Simulation summary

[PBE0@PBE] wurtzite aluminium phosphide (space group P63mc): computed VBM–CBM gap = 3.3 eV; vs measured: AlP (zincblende, F-43m): band gap 2.41 eV (298 K, indirect)